Calculated properties

formula, symmetry, system, method, result
MgHfO3 (magnesium hafnate), #148, temperature: 300, r2SCAN, lattice contribution to the c-axis thermal conductivity at room temperature from Boltzmann transport theory at the r2SCAN level 9.52 W/(m·K)
La3AsS6, Cmc21, -, AMSET (on r2SCAN's bands), electron mobility (μe) in the PD 4.8 cm²/Vs; mobility μp of holes in the photodiode material 7.4 cm²/Vs